When an antiparallel bilayer of ZrSe2 sliding from AbC AcB to AbC BaC stacking (sites lettered from the bottom, anions in capitals) is calculated with DFT (LDA) (remark: not checked against measurements), the lattice constant (fixed at the lone layer's) is 3.709 Å, the 2D elastic constant C11 of one layer is 70.2 N/m and the 2D elastic constant C12 of one layer is 13.5 N/m.